Relaxed structures from a DFT study of interstitial O near the interface of amorphous HfO2 on amorphous InGaZnO4

They can include metastable forms and reference structures, such as a clean host or a free molecule. Learned potentials proposed many of the starting structures, and made any amorphous part.

A periodic cell (Ga20Hf40In20O161Zn20, charge +1, net moment 1 μB), relaxed in r2SCAN:
261
Lattice="11 0 0 0 11 0 0 0 26.3517" pbc="T T T"
O 7.894 1.058 0.07
O 6.058 8.406 0.105
In 1.723 9.319 0.242
O 4.385 5.713 0.44
O 5.191 0.093 0.478
Ga 0.863 4.341 0.711
O 3.441 8.276 0.673
In 9.566 2.142 0.912
O 10.376 5.599 0.888
Zn 5.233 2.029 0.999
O 0.208 7.964 1.129
O 7.639 9.78 1.536
Zn 6.989 7.513 1.589
O 7.192 5.439 1.674
In 4.84 9.574 1.828
In 1.887 1.044 1.908
In 9.698 9.546 1.875
O 0.742 10.298 1.863
O 0.734 2.836 1.976
O 1.845 5.365 1.981
Zn 7.268 0.599 2.071
O 3.655 2.163 2.199
Ga 8.999 5.518 2.244
In 3.638 6.611 2.197
O 8.785 7.459 2.331
O 6.601 2.417 2.39
Ga 0.657 6.77 2.479
O 9.248 0.868 2.676
O 9.219 3.668 2.651
Zn 6.188 4.224 2.847
O 5.366 7.75 2.779
O 3.201 10.458 2.845
Zn 2.943 3.79 2.876
O 1.992 7.827 3.136
O 5.852 10.853 3.411
O 4.52 4.884 3.454
Ga 1.614 9.618 3.58
Zn 4.248 0.955 3.712
O 10.469 5.933 3.651
In 0.097 3.839 3.793
Zn 8.13 2.459 3.852
O 10.334 9.291 3.946
O 1.208 0.637 4.101
O 7.687 5.972 4.54
In 9.134 7.597 4.545
In 10.182 0.376 4.611
O 1.992 4.006 4.574
In 5.806 7.165 4.732
Ga 6.83 10.37 4.863
O 3.686 6.812 4.954
O 7.291 8.642 5.014
O 6.804 3.249 5.094
O 10.194 2.655 5.223
O 8.168 0.663 5.255
O 3.744 1.752 5.392
O 2.057 9.441 5.438
In 3.679 4.783 5.514
Ga 7.289 4.809 5.913
In 2.011 0.654 6.072
Zn 5.425 2.174 6.091
Ga 2.997 8.015 6.105
O 5.96 0.095 6.345
O 5.655 5.603 6.316
O 9.908 7.523 6.519
O 10.964 10.733 6.521
O 4.742 8.489 6.715
Zn 0.379 8.794 6.799
Ga 10.618 3.092 6.963
Ga 7.713 0.997 7.088
O 1.84 7.453 7.416
O 3.287 4.436 7.527
O 0.033 4.798 7.51
O 8.322 4.926 7.45
Ga 4.836 10.159 7.469
O 0.982 1.944 7.607
O 6.446 2.247 7.747
Ga 9.73 6.152 7.69
Zn 5.576 6.991 7.685
O 3.101 10.753 7.698
O 9.18 2.186 7.782
Zn 1.755 5.59 7.99
O 8.422 10.625 8.101
In 10.375 0.407 8.433
O 7.188 7.297 8.704
O 0.503 9.535 8.927
In 7.816 3.461 8.951
Zn 2.036 2.235 9.149
O 5.693 10.404 9.065
Ga 4.217 4.479 9.186
O 4.519 6.396 9.187
Ga 2.3 9.981 9.199
In 7.507 9.221 9.262
O 10.177 6.777 9.441
Zn 5.501 1.378 9.48
O 3.931 2.645 9.572
O 3.599 8.86 9.851
O 6.092 4.453 9.973
O 2.402 5.33 9.994
O 2.174 0.435 10.286
O 7.156 1.963 10.321
Ga 10.835 8.421 10.283
O 10.107 0.938 10.411
Ga 3.132 7.077 10.359
In 6.304 6.525 10.513
O 9.008 3.999 10.674
O 9.148 9.152 10.727
O 1.31 2.733 10.93
Ga 9.621 5.727 10.87
O 1.459 7.829 11.029
Ga 4.75 9.814 11.012
O 6.295 8.716 11.093
O 4.989 0.582 11.353
In 8.35 0.677 11.384
Zn 0.66 0.573 11.532
Ga 1.694 4.412 11.513
In 3.371 1.826 11.596
Zn 6.852 3.355 11.719
O 8.135 6.485 11.657
O 4.47 6.691 11.815
O 0.082 5.296 11.925
O 3.422 3.913 12.145
In 9.97 3.195 12.496
In 8.04 8.6 12.495
O 0.485 9.812 12.479
O 3.688 9.239 12.645
Ga 1.796 8.528 12.809
O 8.049 2.211 12.892
Ga 4.435 5.188 12.875
O 7.603 10.604 12.953
O 6.16 4.505 13.102
O 10.858 1.437 13.176
O 10.364 7.392 13.249
Zn 5.146 8.042 13.326
O 2.766 0.99 13.397
O 2.061 6.747 13.52
O 1.139 3.825 13.588
Zn 7.748 5.788 13.662
O 6.888 7.529 13.789
O 9.444 4.644 13.95
O 9.719 8.308 13.984
Zn 10.516 10.519 13.969
Hf 0.393 5.627 14.169
Zn 3.386 10.325 14.299
Hf 1.48 2.046 14.498
Hf 7.416 0.981 14.58
O 4.305 5.577 14.698
O 1.894 8.864 14.826
O 5.674 2.287 15.032
O 4.634 8.368 15.227
O 9.047 10.917 15.195
Hf 5.696 4.258 15.38
Hf 3.021 7.143 15.389
O 0.716 0.277 15.513
O 7.381 5.206 15.604
O 8.447 2.373 15.71
O 6.136 10.866 15.741
O 2.903 2.641 15.847
O 0.116 2.764 15.92
O 1.722 5.576 15.867
O 10.281 6.014 15.86
Hf 9.202 4.276 16.158
O 3.435 10.769 16.154
Hf 9.995 1.155 16.519
Hf 4.574 1.328 16.542
Hf 5.821 9.07 16.748
Hf 1.266 9.705 16.775
O 7.491 8.065 16.915
O 2.361 7.832 17.199
O 10.783 8.234 17.163
O 5.412 4.263 17.31
Hf 1.785 3.364 17.485
Hf 0.589 6.387 17.469
O 10.882 4.333 17.632
O 5.034 7.387 17.788
O 10.474 10.6 17.773
O 8.31 4.653 17.911
O 5.879 1.476 18.057
Hf 6.735 6.121 18.134
Hf 9.019 8.748 18.149
O 9.346 1.976 18.264
O 3.494 2.302 18.268
O 2.236 10.252 18.376
O 5.139 9.886 18.54
O 7.968 10.417 18.542
O 2.103 5.147 18.574
O 1.05 1.986 18.659
Hf 3.542 8.504 19.034
Hf 5.237 3.227 19.169
O 8.095 7.192 19.201
Hf 9.82 3.77 19.286
O 10.58 6.135 19.309
Hf 9.675 0.421 19.622
Hf 2.57 0.853 19.689
O 5.821 5.312 19.67
O 1.665 7.777 19.724
Hf 6.32 0.244 19.76
O 9.976 8.967 19.963
O 6.857 2.521 20.181
O 4.572 1.277 20.375
Hf 1.376 5.771 20.396
O 8.613 4.774 20.499
O 0.519 0.175 20.604
O 4.282 7.591 20.645
O 3.022 9.934 20.619
O 9.695 2.2 20.737
O 0.404 4.038 20.717
O 4.173 3.832 20.795
O 8.121 0.164 20.913
Hf 9.249 6.667 20.913
Hf 0.78 9.133 21.055
O 2.274 2.002 21.386
O 5.996 9.921 21.452
Hf 4.669 5.722 21.593
Hf 7.555 3.551 21.757
O 0.146 7.013 21.758
Hf 0.377 2.235 21.868
O 7.922 7.821 21.864
O 2.55 5.936 21.994
Hf 4.133 2.337 22.329
O 6.509 5.211 22.269
Hf 4.187 9.234 22.264
Hf 7.912 9.774 22.393
O 2.081 8.689 22.602
O 10.087 9.548 22.568
O 4.042 0.229 22.846
O 8.94 5.595 22.84
O 6.171 2.432 22.887
O 5.087 7.387 23.09
O 4.15 4.289 23.216
O 8.742 2.863 23.252
O 0.608 0.811 23.448
O 0.42 3.395 23.515
Hf 1.53 6.967 23.462
Hf 7.244 6.722 23.559
O 8.52 0.108 24.015
O 7.254 8.762 24.111
O 3.264 2.118 24.302
Hf 9.696 4.409 24.34
Hf 10.404 10.413 24.378
O 3.964 9.269 24.511
O 6.126 0.308 24.579
Hf 7.327 1.985 24.578
O 0.092 6.014 24.597
O 2.95 6.342 24.71
Hf 4.129 0.242 24.878
O 5.888 5.839 24.88
O 0.616 8.62 24.888
Hf 1.204 2.06 24.997
Hf 3.999 4.347 25.183
O 8.49 6.358 25.244
Hf 4.582 7.421 25.316
O 8.226 3.616 25.584
O 5.565 3.07 25.741
Hf 7.277 10.019 25.79
O 10.805 0.795 25.924
O 10.735 3.333 25.92
Hf 10.155 7.268 25.867
O 9.304 9.246 25.906
O 2.254 3.688 26.012
O 2.386 0.381 26.121
Zn 6.85 4.829 26.231

A periodic cell (Ga20Hf40In20O161Zn20, charge +2), relaxed in r2SCAN:
261
Lattice="11 0 0 0 11 0 0 0 26.3517" pbc="T T T"
O 7.867 1.016 0.094
O 6.072 8.388 0.111
In 1.732 9.306 0.232
O 4.409 5.712 0.441
O 5.194 0.093 0.465
Ga 0.89 4.351 0.711
O 3.452 8.263 0.673
In 9.536 2.18 0.891
O 10.387 5.602 0.898
Zn 5.232 2.042 0.991
O 0.212 7.971 1.123
Zn 7.006 7.529 1.608
O 7.613 9.78 1.563
O 7.195 5.431 1.71
In 4.837 9.574 1.817
In 1.893 1.055 1.903
In 9.72 9.581 1.857
O 0.771 10.3 1.854
Zn 7.263 0.609 2.039
O 0.777 2.864 1.99
O 1.871 5.388 1.968
O 3.673 2.165 2.189
In 3.665 6.61 2.236
O 6.663 2.427 2.334
Ga 9.015 5.521 2.252
O 8.797 7.474 2.3
Ga 0.674 6.781 2.47
O 9.253 0.838 2.631
O 9.237 3.665 2.651
O 5.388 7.77 2.787
O 3.226 10.467 2.847
Zn 2.948 3.783 2.884
Zn 6.23 4.208 2.95
O 2.003 7.842 3.128
O 5.886 10.907 3.372
O 4.524 4.873 3.451
O 10.47 5.952 3.638
Ga 1.633 9.631 3.577
Zn 4.247 0.963 3.712
In 0.116 3.857 3.796
Zn 8.187 2.463 3.886
O 10.341 9.306 3.925
O 1.224 0.651 4.089
O 7.695 6.019 4.54
In 9.153 7.623 4.546
In 10.203 0.381 4.605
O 2.004 4.036 4.577
In 5.821 7.228 4.766
Ga 6.855 10.419 4.841
O 3.704 6.841 4.921
O 6.773 3.321 5.004
O 7.322 8.695 4.979
O 8.181 0.725 5.225
O 10.189 2.669 5.205
O 3.751 1.773 5.378
O 2.084 9.465 5.425
In 3.683 4.822 5.525
Ga 7.288 4.844 5.904
In 2.029 0.662 6.076
Zn 5.43 2.202 6.075
Ga 3.016 8.034 6.094
O 5.973 0.125 6.315
O 5.661 5.638 6.316
O 9.924 7.544 6.511
O 10.981 10.75 6.505
O 4.776 8.5 6.691
Zn 0.403 8.811 6.807
Ga 10.631 3.104 6.951
Ga 7.733 1.017 7.087
O 8.341 4.925 7.42
O 1.855 7.466 7.39
O 3.302 4.492 7.539
O 0.056 4.812 7.478
Ga 4.87 10.173 7.457
O 0.999 1.962 7.589
O 6.469 2.29 7.704
Ga 9.746 6.154 7.66
Zn 5.583 7.006 7.712
O 3.134 10.756 7.69
O 9.195 2.2 7.773
Zn 1.76 5.624 8.024
O 8.455 10.623 8.049
In 10.397 0.419 8.428
O 7.219 7.299 8.691
In 7.834 3.487 8.948
O 0.555 9.55 8.889
O 5.741 10.438 9.035
Zn 2.03 2.287 9.147
Ga 4.222 4.532 9.208
O 4.534 6.442 9.225
In 7.542 9.233 9.241
Ga 2.348 10.02 9.222
O 10.207 6.755 9.409
Zn 5.504 1.411 9.458
O 3.934 2.695 9.564
O 3.627 8.907 9.916
O 6.112 4.484 9.988
O 2.413 5.393 10.028
Ga 10.851 8.411 10.194
O 2.163 0.498 10.258
O 7.171 1.986 10.288
O 10.105 0.948 10.398
Ga 3.162 7.135 10.442
In 6.336 6.561 10.527
O 9.025 4.012 10.669
O 9.197 9.139 10.684
O 1.296 2.78 10.925
Ga 9.637 5.738 10.864
O 1.429 7.859 11.052
O 6.383 8.744 11.065
Ga 4.829 9.85 11.075
O 5.011 0.654 11.305
In 8.348 0.704 11.379
Zn 0.664 0.616 11.533
Ga 1.689 4.452 11.532
In 3.371 1.865 11.582
Zn 6.826 3.374 11.708
O 8.172 6.499 11.676
O 0.074 5.323 11.947
O 4.519 6.722 11.853
O 3.406 3.94 12.169
In 9.94 3.204 12.505
In 8.124 8.591 12.491
O 0.488 9.909 12.499
O 3.957 9.329 12.688
O 7.996 2.224 12.891
Ga 4.435 5.209 12.894
Ga 1.379 8.343 12.914
O 7.634 10.602 12.94
O 6.164 4.519 13.126
O 10.762 1.413 13.187
O 2.69 1.009 13.34
O 10.566 7.5 13.312
Zn 5.228 8.104 13.384
O 2.08 6.636 13.493
O 1.058 3.785 13.599
Zn 7.752 5.8 13.705
O 6.943 7.551 13.82
O 9.406 4.639 13.972
O 9.725 8.437 13.991
Zn 10.386 10.464 13.958
Hf 0.335 5.608 14.191
Zn 3.303 10.316 14.195
Hf 1.41 2.003 14.495
Hf 7.362 0.971 14.57
O 4.29 5.519 14.731
O 1.862 8.795 14.778
O 5.614 2.251 15.037
O 8.958 10.894 15.23
O 4.657 8.263 15.284
Hf 5.696 4.224 15.389
Hf 3.01 7.092 15.357
O 0.637 0.234 15.494
O 8.384 2.359 15.716
O 7.364 5.205 15.659
O 6.072 10.832 15.73
O 2.839 2.58 15.848
O 0.054 2.731 15.937
O 1.69 5.552 15.87
O 10.246 5.992 15.893
O 3.331 10.729 16.075
Hf 9.182 4.243 16.185
Hf 9.938 1.118 16.523
Hf 4.513 1.261 16.518
Hf 1.272 9.692 16.746
Hf 5.834 9.032 16.756
O 7.5 8.025 16.926
O 2.371 7.812 17.176
O 10.791 8.218 17.168
O 5.394 4.253 17.321
Hf 1.756 3.333 17.484
Hf 0.589 6.372 17.474
O 10.874 4.313 17.643
O 5.052 7.375 17.846
O 10.458 10.58 17.788
O 5.838 1.448 18.037
O 8.305 4.611 17.951
Hf 6.743 6.091 18.131
Hf 9.025 8.723 18.149
O 9.328 1.96 18.278
O 3.466 2.264 18.259
O 2.233 10.236 18.361
O 5.109 9.883 18.52
O 7.954 10.388 18.543
O 2.103 5.116 18.575
O 1.025 1.976 18.691
Hf 3.538 8.477 19.019
Hf 5.212 3.2 19.145
O 8.104 7.159 19.202
Hf 9.82 3.757 19.301
O 10.584 6.1 19.325
Hf 9.664 0.409 19.623
Hf 6.305 0.226 19.743
Hf 2.548 0.827 19.684
O 5.83 5.28 19.685
O 1.665 7.747 19.711
O 9.971 8.91 19.98
O 6.832 2.482 20.162
O 4.551 1.25 20.371
Hf 1.383 5.738 20.394
O 8.629 4.76 20.544
O 0.501 0.149 20.609
O 2.995 9.904 20.618
O 0.41 4.012 20.734
O 4.278 7.577 20.654
O 9.672 2.186 20.758
O 4.156 3.812 20.781
O 8.107 0.146 20.91
Hf 9.256 6.673 20.915
Hf 0.79 9.103 21.043
O 2.263 1.973 21.391
O 5.98 9.907 21.447
Hf 4.678 5.697 21.576
Hf 7.535 3.511 21.729
O 0.158 7.003 21.762
Hf 0.368 2.215 21.867
O 7.897 7.81 21.86
O 2.556 5.919 21.998
Hf 4.117 2.313 22.308
O 6.515 5.181 22.284
Hf 4.179 9.208 22.25
Hf 7.905 9.765 22.389
O 2.077 8.671 22.611
O 10.059 9.541 22.581
O 4.024 0.207 22.837
O 6.156 2.4 22.883
O 8.96 5.638 22.872
O 5.093 7.359 23.1
O 4.154 4.269 23.199
O 8.697 2.887 23.27
O 0.604 0.797 23.459
O 0.393 3.378 23.519
Hf 1.527 6.946 23.456
Hf 7.251 6.709 23.552
O 8.502 0.105 24.032
O 7.257 8.745 24.116
O 3.263 2.111 24.293
Hf 9.692 4.403 24.351
Hf 10.397 10.409 24.38
O 3.962 9.251 24.513
O 6.112 0.292 24.569
Hf 7.29 1.988 24.578
O 0.089 6.01 24.613
O 2.955 6.32 24.717
Hf 4.111 0.231 24.864
O 5.878 5.806 24.886
O 0.598 8.621 24.892
Hf 1.196 2.059 25.001
Hf 4.007 4.328 25.157
O 8.469 6.326 25.279
Hf 4.576 7.409 25.314
O 8.246 3.573 25.644
O 5.581 3.055 25.719
Hf 7.265 10.006 25.77
O 10.779 0.814 25.929
O 10.755 3.351 25.929
Hf 10.145 7.26 25.879
O 9.289 9.248 25.935
O 2.271 3.68 26.007
O 2.377 0.375 26.11
Zn 6.876 4.84 26.255

A periodic cell (Ga20Hf40In20O161Zn20), relaxed in r2SCAN:
261
Lattice="11 0 0 0 11 0 0 0 26.3517" pbc="T T T"
O 7.921 1.061 0.051
O 6.076 8.412 0.092
In 1.718 9.341 0.253
O 4.375 5.734 0.449
O 5.191 0.114 0.482
Ga 0.856 4.36 0.72
O 3.441 8.296 0.68
In 9.579 2.143 0.935
O 10.367 5.618 0.894
Zn 5.227 2.053 1.018
O 0.197 7.989 1.135
O 7.637 9.799 1.526
Zn 6.989 7.524 1.601
O 7.184 5.446 1.706
In 4.841 9.598 1.83
In 1.879 1.07 1.926
In 9.691 9.566 1.901
O 0.735 10.32 1.87
O 0.725 2.856 1.984
O 1.837 5.392 1.979
Zn 7.27 0.618 2.061
O 3.651 2.188 2.212
In 3.637 6.629 2.22
Ga 8.995 5.542 2.263
O 8.782 7.484 2.346
O 6.63 2.442 2.363
Ga 0.648 6.791 2.487
O 9.258 0.865 2.678
O 9.222 3.685 2.667
O 5.365 7.78 2.783
O 3.194 10.492 2.82
Zn 2.943 3.814 2.888
Zn 6.205 4.228 2.939
O 1.982 7.855 3.133
O 5.844 10.885 3.396
O 4.507 4.915 3.459
Ga 1.621 9.649 3.583
Zn 4.228 0.965 3.732
O 10.463 5.957 3.663
In 0.087 3.853 3.814
Zn 8.141 2.465 3.863
O 10.328 9.312 3.967
O 1.191 0.68 4.111
O 1.982 4.05 4.57
O 7.677 6.026 4.563
In 9.141 7.622 4.592
In 10.187 0.384 4.657
In 5.795 7.224 4.754
Ga 6.824 10.42 4.855
O 6.767 3.327 5.025
O 3.667 6.86 4.952
O 7.295 8.695 5.006
O 8.159 0.732 5.229
O 10.191 2.692 5.261
O 3.721 1.784 5.396
O 2.15 9.538 5.391
In 3.65 4.839 5.529
Ga 7.272 4.848 5.925
In 2.003 0.665 6.1
Zn 5.41 2.22 6.073
Ga 2.975 8.079 6.097
O 5.929 0.155 6.302
O 5.627 5.63 6.303
O 9.864 7.552 6.585
O 10.987 10.719 6.57
O 4.74 8.534 6.687
Ga 10.609 3.159 7.006
Zn 0.315 8.803 6.989
Ga 7.721 1.063 7.078
O 8.311 4.939 7.447
O 1.82 7.527 7.411
Ga 4.816 10.211 7.444
O 3.232 4.5 7.529
O 0.967 1.978 7.612
O 10.997 4.866 7.583
O 6.457 2.315 7.699
Zn 5.524 7.022 7.67
O 3.071 10.745 7.731
O 9.18 2.224 7.799
Ga 9.661 6.214 7.806
O 8.444 10.655 8.005
Zn 1.721 5.67 8.053
In 10.367 0.441 8.483
O 7.186 7.292 8.615
In 7.811 3.509 8.971
O 5.729 10.474 8.988
In 7.475 9.238 9.128
O 0.488 9.566 9.056
Zn 2.033 2.232 9.15
Ga 4.178 4.511 9.183
O 4.462 6.447 9.163
Ga 2.315 9.975 9.276
Zn 5.497 1.411 9.451
O 3.916 2.659 9.531
O 10.099 6.88 9.531
O 6.033 4.449 9.923
O 2.399 5.377 10.023
O 3.641 8.911 9.954
O 2.184 0.462 10.309
O 7.165 1.979 10.295
O 10.093 1.086 10.442
In 6.235 6.534 10.439
Ga 3.157 7.126 10.48
Ga 10.783 8.553 10.534
O 9.021 9.425 10.611
O 9.012 4.069 10.658
O 1.344 2.735 10.941
Ga 9.606 5.827 10.994
O 6.342 8.716 10.976
O 1.507 7.875 11.124
Ga 4.824 9.818 11.144
O 5.03 0.628 11.318
In 8.304 0.598 11.322
Zn 0.666 0.651 11.53
Ga 1.734 4.41 11.52
In 3.398 1.845 11.588
O 7.918 6.342 11.633
Zn 6.813 3.338 11.719
O 4.512 6.696 11.817
O 0.092 5.175 11.964
O 3.472 3.928 12.12
O 9.98 7.571 12.186
In 8.025 8.546 12.349
In 9.915 3.163 12.393
O 0.364 9.849 12.411
O 4.104 9.306 12.812
O 8.001 2.145 12.874
Ga 4.439 5.228 12.895
O 7.586 10.539 12.944
Ga 1.42 8.334 12.965
O 6.142 4.454 13.142
O 10.84 1.487 13.192
O 2.718 0.979 13.356
O 10.701 7.48 13.438
O 2.178 6.615 13.536
Zn 5.397 8.204 13.646
O 1.262 3.788 13.653
Zn 7.751 5.757 13.651
O 9.474 4.58 13.941
O 7.125 7.591 13.901
Zn 10.414 10.607 13.89
Hf 0.432 5.542 14.164
Zn 3.376 10.327 14.246
Hf 7.35 0.922 14.544
Hf 1.471 2.011 14.515
O 4.36 5.539 14.743
O 1.927 8.812 14.771
O 5.612 2.212 15.062
O 8.971 10.849 15.171
Hf 5.718 4.189 15.386
Hf 3.088 7.101 15.38
O 0.626 0.216 15.485
O 4.739 8.262 15.489
O 7.415 5.113 15.576
O 8.398 2.311 15.694
O 6.052 10.803 15.744
O 2.885 2.58 15.895
O 0.076 2.716 15.946
O 1.769 5.553 15.904
O 10.316 5.929 15.875
Hf 9.22 4.216 16.134
O 3.257 10.764 16.113
Hf 9.924 1.1 16.484
Hf 4.537 1.219 16.561
Hf 1.296 9.688 16.737
O 7.565 7.775 16.916
Hf 6.027 9.071 16.962
O 10.809 8.192 17.107
O 2.405 7.817 17.199
O 5.454 4.308 17.339
Hf 1.779 3.307 17.518
Hf 0.62 6.353 17.454
O 10.905 4.288 17.68
O 10.359 10.54 17.74
O 8.34 4.582 17.918
O 5.902 1.501 18.041
O 5.169 7.467 18.023
Hf 9.031 8.636 18.127
Hf 6.786 6.071 18.15
O 9.315 1.883 18.273
O 3.491 2.263 18.302
O 7.585 10.06 18.264
O 2.139 10.229 18.409
O 4.949 10.022 18.515
O 2.132 5.099 18.598
O 1.021 1.926 18.699
Hf 3.551 8.498 19.043
Hf 5.25 3.228 19.174
Hf 9.806 3.673 19.272
O 10.609 6.172 19.313
O 8.142 7.138 19.267
Hf 9.861 0.358 19.628
Hf 6.309 0.24 19.691
Hf 2.601 0.817 19.714
O 5.851 5.28 19.723
O 1.698 7.75 19.742
O 10.025 9.075 19.901
O 6.869 2.514 20.197
O 4.599 1.267 20.393
Hf 1.383 5.744 20.387
O 8.65 4.711 20.511
O 3.031 9.917 20.637
O 8.165 0.03 20.678
O 0.613 0.162 20.664
O 9.757 2.115 20.746
O 0.384 4.033 20.724
O 4.287 7.603 20.694
O 4.183 3.825 20.807
Hf 9.27 6.595 20.943
Hf 0.829 9.101 21.057
O 2.3 2.014 21.385
O 6.02 9.942 21.449
Hf 4.674 5.721 21.594
Hf 7.525 3.575 21.773
O 0.154 7.028 21.764
Hf 0.41 2.248 21.887
O 7.973 7.817 21.868
O 2.547 5.918 21.997
Hf 4.144 2.336 22.339
O 6.512 5.237 22.295
Hf 4.215 9.23 22.28
Hf 7.939 9.776 22.333
O 10.112 9.573 22.54
O 2.109 8.676 22.62
O 8.938 5.589 22.85
O 4.05 0.233 22.856
O 6.174 2.435 22.902
O 5.108 7.402 23.118
O 8.746 2.879 23.238
O 4.163 4.293 23.226
O 0.631 0.823 23.462
O 0.426 3.408 23.534
Hf 1.539 6.956 23.465
Hf 7.246 6.75 23.579
O 8.529 0.138 23.952
O 7.276 8.799 24.075
O 3.269 2.128 24.311
Hf 9.697 4.414 24.351
Hf 10.404 10.427 24.362
O 3.976 9.28 24.526
O 6.133 0.324 24.589
Hf 7.346 1.99 24.577
O 0.092 6.022 24.605
O 2.957 6.34 24.71
Hf 4.134 0.253 24.89
O 5.899 5.85 24.904
O 0.619 8.635 24.889
Hf 1.21 2.066 25.018
Hf 3.998 4.356 25.192
O 8.493 6.393 25.244
Hf 4.582 7.424 25.338
O 8.215 3.638 25.572
O 5.561 3.088 25.759
Hf 7.284 10.026 25.778
O 10.805 0.799 25.92
O 10.728 3.339 25.934
Hf 10.159 7.291 25.868
O 9.302 9.267 25.884
O 2.248 3.702 26.02
O 2.386 0.4 26.13
Zn 6.827 4.817 26.271
